{"compound": "cubic boron nitride", "system": "B-site Cr (CrB), charge -1, spin 2, about Cs symmetry, nucleus: B with 4 N at 1.51 to 1.59 Å, 2.58 Å from the atom with the most spin, mean of 4 alike", "method": "HSE06", "remark": "in a test radical the isotropic part was over 25% off the all-electron value", "principal ¹¹B hyperfine coupling constant of smallest magnitude [MHz]": 1.70, "boron-11 HFC principal value (second largest in magnitude) [MHz]": 1.95, "largest-magnitude principal value of the ¹¹B hyperfine tensor [MHz]": 5.59, "core-polarization contribution to the ¹¹B isotropic hyperfine coupling constant [MHz]": -0.14}